DFT results

Within r2SCAN, Ca2CrH6 (space group Fm-3m) is found to have a sunlight absorbed by an opaque piece of 86 %, a daylight through a 10 nm film of 90 % and a mean interband ε2 from 800 to 2500 nm of 0.46. Within r2SCAN, La₂AgAuGe₂ (space group P-6m2, No. 187) is found to have a sunlight absorbed by an opaque piece of 49 %, a daylight through a 10 nm film of 31 %, a width of hyperbolic range of 0.00 eV and a mean interband ε2 from 800 to 2500 nm of 25. K₂Cu₂Te₅ (space group Cmcm, No. 63) was studied in r²SCAN+rVV10, where its sunlight absorbed by an opaque piece equals 66 %, its daylight through a 10 nm film equals 39 %, its width of hyperbolic range equals 0.00 eV and its mean interband ε2 from 800 to 2500 nm equals 7.9. AgPd₂Se₃ (space group P-3m1, No. 164) was studied in r2SCAN, where its sunlight absorbed by an opaque piece equals 48 %, its daylight through a 10 nm film equals 21 %, its width of hyperbolic range equals 0.00 eV and its mean interband ε2 from 800 to 2500 nm equals 23.